Computed values

formation of Rh(CH2CHCH2)(SiH2Cl)Cl(CO) from Rh(CH2CHCH2)(CO) and SiH2Cl2 by gas-phase oxidative addition; ωB97M-V//ωB97X-D3(BJ) (remark: this method missed its lab check on activation energies; part of the path wasn't followed, so the barrier may be higher; a lower saddle may exist); ΔH‡(298 K) relative to separated reactants on the singlet surface -57.2 kJ mol⁻¹
vapor-phase ligand metathesis of WH2Br3 with AlH3 giving WH3Br2 and AlH2Br; PBE0-D3(BJ)//ωB97X-D3(BJ) (remark: not checked against measurements; the saddle lies below the separated products; strong spin-orbit coupling is left out); enthalpy barrier at 298 K with respect to the free reactants on the doublet potential energy surface -113.3 kJ mol⁻¹
the gas-phase abstraction ScCl3 + GeH3 → ScCl2 + GeH3Cl; r²SCAN-D4//ωB97X-D3(BJ) (remark: the same calculation in ωB97M-V missed its lab check on activation energies; the saddle lies below the separated products); enthalpy barrier at 298 K with respect to the free reactants on the doublet potential energy surface 9.1 kJ mol⁻¹
gas-phase proton-transfer reaction WCl6 + HBr → WBrCl5 + HCl; r²SCAN-D4//ωB97X-D3(BJ) (remark: the same calculation in ωB97M-V missed its lab check on activation energies); ΔH‡(298 K) relative to separated reactants on the singlet surface 114.9 kJ mol⁻¹
the gas-phase protolysis SiH2I2 + CH3CH(CH3)OH → SiH2IOCH(CH3)2 + HI; r²SCAN-D4//ωB97X-D3(BJ) (remark: the same calculation in ωB97M-V missed its lab check on activation energies); ΔH‡(298 K) relative to separated reactants on the singlet surface 8.2 kJ mol⁻¹
gas-phase protolysis Ni(EtCp)2 + HI → Ni(EtCp)I + EtCpH, EtCpH: 1-ethylcyclopentadiene; ωB97M-V//ωB97X-D3(BJ) (remark: this method missed its lab check on activation energies); enthalpy of activation at 298 K (triplet pathway, from separated reactants) 55.6 kJ mol⁻¹
the gas-phase ligand exchange SiH2I2 + Al(C2H5)3 → SiH2ICH2CH3 + Al(C2H5)2I; r²SCAN-D4//ωB97X-D3(BJ) (remark: not checked against measurements); ΔH‡(298 K) relative to separated reactants on the singlet surface 44.5 kJ mol⁻¹
gas-phase oxygen transfer Rh(acac)(cod) + N2O → RhO(acac)(cod) + N2, acac: acetylacetonate, cod: 1,5-cyclooctadiene; r²SCAN-D4//ωB97X-D3(BJ) (remark: the same calculation in ωB97M-V missed its lab check on activation energies; spin-contaminated; a far lower saddle may exist); ΔH‡(298 K) relative to separated reactants on the singlet surface 134.7 kJ mol⁻¹